First-principles data

Formula  System  Method  Remark  Result
amorphous InGaZnO4 generated with a cooling rate of 3 K/ps  O atom (bonded to 1 In, 2 Ga and 1 Zn; 3.50 Å from the defect) at interstitial H (charge -1; as a hydroxyl; nearest metals Ga at 2.3 Å, Zn at 2.5 Å, Zn at 2.6 Å, In at 3.0 Å and Zn at 3.1 Å)  DFT-r2SCAN  such values missed their lab check; a learned potential made the glass; it may ionize in a larger cell; metals trap two of the electrons, and in HSE06 such forms are almost never as stable as charge +1; the sign means little, as η is near 1  ¹⁷O NMR quadrupolar coupling parameter C_Q -3.78 MHz; electric field gradient asymmetry parameter 0.90
amorphous indium gallium zinc oxide with an atomic ratio of In:Ga:Zn = 1:2:1  O atom (bonded to 2 In and 1 Zn; 3.51 Å from the defect) at interstitial H (charge +1; as a hydroxyl; nearest metals Ga at 2.3 Å, Zn at 2.4 Å, Ga at 2.5 Å, Zn at 2.7 Å and Ga at 2.9 Å)  LAK on r2SCAN geometries  such values missed their lab check; a learned potential made the glass  ¹⁷O NMR quadrupolar coupling parameter C_Q 2.96 MHz
a-InGaO (In:Ga = 3:1)  O atom (bonded to 3 In at 2.13 to 2.20 Å), non-defective cell, melt-quench realization 4  LAK on r2SCAN geometries  such values missed their lab check; a learned potential made the glass  ¹⁷O NMR quadrupolar coupling parameter C_Q -3.30 MHz
a-InGaO (In:Ga = 1:1)  O atom (bonded to 2 In and 1 Ga; 2.47 Å from the defect) at interstitial H (charge -1; as H on metal; nearest metals Ga at 1.8 Å, In at 2.0 Å, In at 2.7 Å, In at 3.1 Å and In at 3.4 Å)  LAK on r2SCAN geometries  such values missed their lab check; a learned potential made the glass; usually not the lowest form at this charge; includes a lasting rearrangement of the glass  ¹⁷O NMR quadrupolar coupling parameter C_Q 4.42 MHz
amorphous indium gallium zinc oxide with an atomic ratio of In:Ga:Zn = 5:1:6  O atom (bonded to 1 In, 1 Ga and 1 Zn; 2.96 Å from the defect) at an O vacancy holding one H (charge +1; as H on metal; the missing O was bonded to 1 In, 1 Ga and 1 Zn; nearest metals Ga at 1.8 Å, In at 2.0 Å, Zn at 2.8 Å, In at 3.4 Å and Zn at 3.7 Å)  LAK on r2SCAN geometries  such values missed their lab check; a learned potential made the glass  ¹⁷O NMR quadrupolar coupling parameter C_Q 3.64 MHz
a-InZnO (In:Zn = 5:1)  O atom (bonded to 4 In; 3.35 Å from the defect) at an O vacancy (charge 0; the missing O was bonded to 3 In and 1 Zn; nearest metals In at 1.8 Å, Zn at 2.4 Å, In at 2.6 Å, In at 2.7 Å and In at 3.0 Å)  LAK on r2SCAN geometries  such values missed their lab check; a learned potential made the glass; it may ionize in a larger cell  ¹⁷O NMR quadrupolar coupling parameter C_Q -3.19 MHz
amorphous indium gallium zinc oxide with an atomic ratio of In:Ga:Zn = 5:1:3  O atom (bonded to 2 In and 2 Zn at 1.94 to 2.40 Å), non-defective cell, melt-quench realization 3  DFT-r2SCAN  such values missed their lab check; a learned potential made the glass  ¹⁷O NMR quadrupolar coupling parameter C_Q -1.58 MHz; electric field gradient asymmetry parameter 0.28
amorphous In-Zn oxide (In:Zn = 1:3)  O atom (bonded to 4 Zn; 3.94 Å from the defect) at interstitial H (charge +1; as a hydroxyl; nearest metals Zn at 2.4 Å, Zn at 2.5 Å, Zn at 2.5 Å, Zn at 2.5 Å and In at 2.6 Å)  LAK on r2SCAN geometries  such values missed their lab check; a learned potential made the glass  ¹⁷O NMR quadrupolar coupling parameter C_Q -2.03 MHz